Computed values

free-standing HfO2 slab (parent phase: monoclinic P21/c, orientation: (001), cation layers: 6), 1 added O (peroxo) per side per 26 Å² cell
functional: LDA on r2SCAN+rVV10 geometries
remark: not checked against measurements
surface formation energy (mean of both faces, relative to the crystal and free O2 at 0 K): 1.74 J m⁻²
E_form from bulk monoclinic P21/c and free molecular O2 at 0 K: 478.0 meV per cation
surface peroxide formation energy E_f per extra O atom (bare slab reference, O2 reservoir, negative if favorable): -0.403 eV
absolute value of the vacuum-level discontinuity across the film: 0.00 eV

a free-standing (001) film of 12 cation layers cut from polar orthorhombic (Pca21) ZrO2, polar axis c, with 1 × (OH⁻ added on the positive face and H⁺ added on the negative face) per 27 Å² cell
functional: r2SCAN on r2SCAN+rVV10 geometries
remark: not checked against measurements
surface formation energy (mean of both faces, relative to the crystal and free H2O at 0 K): 1.24 J m⁻²
E_form from bulk monoclinic P21/c and free molecular H2O at 0 K: 221.8 meV per cation
E(parent bulk) − E(monoclinic P21/c bulk): 50.0 meV per cation

free-standing (001) slab of nonpolar orthorhombic (Pbcn) Hf0.5Zr0.5O2 with 5 cation layers, orientation given in the axes of a 5.0 × 5.7 × 5.2 Å cell, Hf planes alternating with Zr planes, both faces clean
functional: PBEsol on r2SCAN+rVV10 geometries
remark: not checked against measurements
surface formation energy (mean of both faces): 1.61 J m⁻²
energy with respect to the bulk monoclinic (P21/c) phase: 712.3 meV per cation
E(parent bulk) − E(monoclinic P21/c bulk): 146.6 meV per cation
absolute value of the vacuum-level discontinuity across the film: 0.00 eV